Computed values

At the r2SCAN+rVV10 level, an unsupported (011) nanosheet comprising 8 cationic layers of m-ZrO<sub>2</sub> (P21/c) (1 NH<sub>3</sub> adsorbed on each surface per 38 Å² cell) (remark: not checked against measurements) shows a change from the bulk in the spacing between cation layers 1 and 2 (counted from the surface, mean of both faces) of -8.1 %, a change from the bulk in the spacing between cation layers 2 and 3 (counted from the surface, mean of both faces) of 2.8 %, a change from the bulk in the spacing between cation layers 3 and 4 (counted from the surface, mean of both faces) of -1.2 % and a change from the bulk in the spacing between cation layers 4 and 5 (counted from the surface, mean of both faces) of 0.8 %.

At the r2SCAN+rVV10 level, a free-standing (-101) film of 8 cation layers cut from monoclinic (P21/c) Hf0.5Zr0.5O2 (Hf and Zr in alternate planes, 2×1 cell, bare) (remark: this method missed its lab check) shows a change from the bulk in the spacing between cation layers 1 and 2 (counted from the surface, mean of both faces) of -12.4 %, a change from the bulk in the spacing between cation layers 2 and 3 (counted from the surface, mean of both faces) of -5.5 %, a change from the bulk in the spacing between cation layers 3 and 4 (counted from the surface, mean of both faces) of 1.6 % and a change from the bulk in the spacing between cation layers 4 and 5 (counted from the surface, mean of both faces) of -3.4 %.

According to r2SCAN+rVV10, a free-standing HfO<sub>2</sub> slab (parent phase: tetragonal P42/nmc, orientation: (001), cation layers: 6) (indexed in a 3.6 × 3.6 × 5.2 Å basis, double-sided HF adsorption, 1 per side per 25 Å² cell) (remark: not checked against measurements; the film left that phase as it relaxed, and what it became depends on the search; sensitive to the arrangement of H) has a change from the bulk in the spacing between cation layers 1 and 2 (counted from the face with the higher vacuum level) of 3.1 %, a change from the bulk in the spacing between cation layers 2 and 3 (counted from the face with the higher vacuum level) of 3.0 %, a change from the bulk in the spacing between cation layers 3 and 4 (counted from the face with the higher vacuum level) of 3.0 %, a change from the bulk in the spacing between cation layers 4 and 5 (counted from the face with the higher vacuum level) of 3.0 % and a change from the bulk in the spacing between cation layers 5 and 6 (counted from the face with the higher vacuum level) of 2.6 %.